Computed values

When the neutral Sc vacancy (site 1 of 2) in monoclinic Sc$_{6}$Sb$_{5}$Se (#12) (36-atom cell, from the pure elements) is calculated with r²SCAN (remark: doubtful), the energy of formation is 2.97 eV.
We ran r²SCAN on a neutral interstitial Cu atom in orthorhombic W$_{2}$TiMoTe$_{8}$ (#25) (24-atom cell, from the pure elements) (remark: doubtful: it includes the strain energy of another functional's geometry) and found that its energy of formation is 1.25 eV.
We ran HSE on the neutral Ca vacancy in monoclinic Ca$_{2}$Cr$_{3}$O$_{8}$ (#12) (26-atom cell, from the pure elements) (remark: doubtful: it includes the strain energy of another functional's geometry) and found that its energy of formation is 9.05 eV.
When a neutral V-on-Sc antisite in ScVO4 (P2/c) (48-atom cell, from the pure elements) is calculated with HSE, the energy of formation is 2.96 eV.
We ran GGA-PBEsol on the neutral Sc vacancy (site 1 of 2) in tetragonal Sc$_{3}$NbPd$_{12}$ (#123) (32-atom cell, from the pure elements) and found that its energy of formation is 5.39 eV.
We ran r²SCAN on the neutral Co vacancy in tetragonal YTaCo$_{4}$B$_{4}$ (#123) (40-atom cell, from the pure elements) and found that its energy of formation is 2.74 eV.
We ran PET-OMat-S (machine-learned potential) on a neutral Si vacancy in MnCo2Si (P4/mmm) (32-atom cell, from the pure elements) and found that its energy of formation is 3.03 eV.
When the neutral La vacancy (site 1 of 2) in tetragonal La$_{2}$Pd$_{2}$PAsO$_{2}$ (#99) (32-atom cell, from the pure elements) is calculated with r²SCAN, the energy of formation is 7.26 eV.
When a neutral Au-on-Mg antisite in MgAu2Bi (P4/mmm) (32-atom cell, from the pure elements) is calculated with r²SCAN (remark: doubtful), the energy of formation is 1.39 eV.
When the neutral vanadium vacancy in rhombohedral V$_{2}$CS (#166) (28-atom cell, from the pure elements) is calculated with GGA-PBEsol, the energy of formation is 2.61 eV.
When neutral antisite Pd on the Cu sublattice (5-fold site) in tetragonal La$_{2}$PdCu$_{3}$As$_{4}$ (#115) (30-atom cell, from the pure elements) is calculated with HSE (remark: doubtful: it includes the strain energy of another functional's geometry), the energy of formation is -0.75 eV.
We ran HSE on the neutral Cd vacancy (site 2 of 5) in monoclinic PbCd$_{5}$S$_{2}$Se$_{4}$ (#8) (36-atom cell, from the pure elements) (remark: doubtful: it includes the strain energy of another functional's geometry) and found that its energy of formation is 2.22 eV.